## calcium orthovanadate (No. 12), Pt_V center, 1 in 8
GAM results
total magnetization of the cell: 2.999 μ_B
largest atomic spin magnetic moment: 1.128 μ_B

## calcium tungsten oxide (No. 15)
HSE results
calculated widest band gap in the vicinity of the Fermi level: 5.825 eV
calculated highest occupied to lowest unoccupied eigenvalue gap: 5.825 eV

## ordered Mg0.5Cd0.5Te0.75Se0.25 (No. 5)
MACE-MPA-0 (machine-learned potential) results
polycrystalline transverse sound velocity: 1.687 km/s
Debye temperature from elastic wave velocities: 174.6 K

## Y4AlSe2(110) (No. 63), 7.6 Å film
r²SCAN+SOC results
remark: doubtful: it includes the strain energy of another functional's geometry
E_surf: 1.08 J/m²

## YSc2Zn (No. 99), neutral V_Zn center, 32-atom cell, from the pure elements
r²SCAN results
energy of formation: 1.55 eV

## HfTa5N6 (No. 164), neutral V_N center (site 1 of 3), 48-atom cell, from the pure elements
PET-OMAD-S (machine-learned potential) results
energy of formation: 2.99 eV

## TaMo3(100) (No. 12), 4.7 Å film
PET-MAD-S 1.6 (machine-learned potential) results
E_surf: 3.45 J/m²

## V4W5 (C2/m), (010) surface, 6.5 Å film
CHGNet 0.3.0 (machine-learned potential) results
E_surf: 2.26 J/m²

## Sc6Ge2PTe3 (C2/m), (010) surface, 5.9 Å film
r²SCAN+D3(BJ)-ATM+SOC results
work function Φ: 4.01 eV

## Fe8Ir (I4/mmm), (100) surface, 8.5 Å film
r²SCAN results
average nearest-neighbour interatomic distance: 2.456 Å
film thickness t from the outermost nuclear positions: 7.180 Å
shortest interatomic contact: 2.401 Å

## ordered Sr0.5Ca0.5AsP2 (No. 1)
RPA@r²SCAN results
CaAsP2–SrAsP2 mixing energy (P-1 endmembers as reference): 4.875 meV/atom

## CaZn2Al2 (No. 139), neutral Ca_Al center, 25-atom cell, from the pure elements
vdW-DF2 results
remark: doubtful: it includes the strain energy of another functional's geometry
energy of formation: 1.63 eV

## La2Pt4Ga3Si (C222), neutral Ga vacancy (5-fold site), 30-atom cell, from the pure elements
HSE results
remark: doubtful: it includes the strain energy of another functional's geometry
energy of formation: 2.27 eV

## Y3Pd3Zn2Cd (Amm2)
PET-MAD-S 1.6 (machine-learned potential) results
polycrystalline transverse sound velocity: 1.869 km/s
Debye temperature from elastic wave velocities: 229.9 K

## Zr2Pd9Zn (No. 123)
GGA-PBEsol results
electronic DOS in a window of about ±0.4 eV centered on the Fermi energy: 0.514 states/eV per atom

## Co3Ni(10-10) (No. 194), 8.5 Å film
HISS results
calculated E_gap: 0.00 eV

## LaCoIr (No. 74)
GGA-PBEsol results
average volume per atom: 17.0 Å³/atom

## MgYPd4Sn2 (R-3m), (11-20) surface, 11.5 Å film
HSE results
electronic DOS in a window of about ±0.2 eV centered on the Fermi energy: 0.365 states/eV per atom

## BaPdBiSb (Cmcm)
HSE results
electronic DOS in a window of about ±0.2 eV centered on the Fermi energy: 0.279 states/eV per atom

## Fe2CoNi2 (R-3m)
MEAM (force field) results
average volume per atom: 11.3 Å³/atom

## AuCu3-type YTl3 (Pm-3m), (111) surface, 10.8 Å film
sX-LDA results
work function Φ: 3.99 eV

## Pt7Ag (No. 225), neutral V_Pt center (next to 2 Ag and 10 Pt), 32-atom cell, Ag-rich
HSE results
remark: doubtful: it includes the strain energy of another functional's geometry
energy of formation: 1.20 eV

## Pd6Ge2As (No. 157)
r²SCAN results
electronic DOS in a window of about ±0.4 eV centered on the Fermi energy: 0.245 states/eV per atom

## Ba8AuN2 (No. 12)
HSE results
formation enthalpy: -0.38 eV per atom

## Co5Pt2 (C2/m)
GGA-PBEsol results
average volume per atom: 11.9 Å³/atom

## CoIn8 (No. 157), neutral V_In center (next to 2 Co and 8 In), 27-atom cell, In-rich
AM05 results
remark: doubtful: it includes the strain energy of another functional's geometry
energy of formation: 1.05 eV

## Cd4HgZnTe6 (R3), neutral Te interstitial, 24-atom cell
HSE results
maximum host-atom displacement: 1.393 Å

## HgZnSeTe (Pmn21), (100) surface, 6.4 Å film
TM results
conduction band minimum below the vacuum level: 3.94 eV

## ordered Nb3Te0.5S0.5 (No. 200)
r²SCAN results
formation enthalpy: -0.19 eV per atom

## SrMg4AgZn2 (R-3m), In substituting for Ag, 1 in 4
LDA results
remark: doubtful: it includes the strain energy of another functional's geometry
substitution energy E_sub: 0.31 eV

## ordered Sn0.2Ge0.8Se0.8Te0.2 (No. 160)
HSE results
average volume per atom: 25.1 Å³/atom

## Sc2CrSbO8 (No. 65)
DSH results
calculated highest occupied to lowest unoccupied eigenvalue gap: 0.915 eV
largest atomic spin magnetic moment: 2.017 μ_B